[DFT-HSE06] RhW₃B₃ [Cmcm], neutral boron vacancy (next to 2 B), 42-atom supercell, referenced to the pure elements (remark: doubtful: it includes the strain energy of another functional's geometry): defect formation enthalpy ΔH_f = 1.75 eV
[SevenNet-0 (machine-learned potential)] Zn₆Zr₅Y [Immm], neutral zinc on the zirconium site (site 2 of 3), 24-atom supercell, referenced to the pure elements: defect formation enthalpy ΔH_f = 0.44 eV
[DFT-PBEsol] Sn₃Ge₃Se₅Te [P3m1], neutral native selenium interstitial, 36-atom supercell, referenced to the pure elements: defect formation enthalpy ΔH_f = 1.55 eV
[DFT-HSE06] ordered In₀.₅Ga₀.₅F₃ [P3̄1c], neutral fluorine vacancy, 48-atom supercell, referenced to the pure elements (remark: doubtful: it includes the strain energy of another functional's geometry): defect formation enthalpy ΔH_f = 5.63 eV
[PET-OMat-S (machine-learned potential)] ZnAgYLa [P4mm], neutral native silver interstitial, 32-atom supercell, referenced to the pure elements: defect formation enthalpy ΔH_f = 1.32 eV
[MACE-MPA-0 (machine-learned potential)] AlInCd₃O₆ [R3m], neutral cadmium vacancy (site 1 of 3), 33-atom supercell, referenced to the pure elements: defect formation enthalpy ΔH_f = 4.22 eV
[DFT-r2SCAN] Hf7TiC8 [P4/mmm], neutral O interstitial, 32-atom cell, from the pure elements: defect formation enthalpy ΔH_f = 0.60 eV
[DFT-PBEsol] AgAu₂Te₄ [C2/c], neutral interstitial nitrogen atom, 28-atom supercell, referenced to the pure elements: defect formation enthalpy ΔH_f = 2.06 eV